MgAgCl3 (R-3, #148), (11-20) surface, 13.0 Å thick film by r2SCAN+D3(BJ) → surface energy 0.39 J/m2
Al3N2P (Cmc21) by MACE-MPA-0 (machine-learned potential) → elastic Debye temperature 656.4 K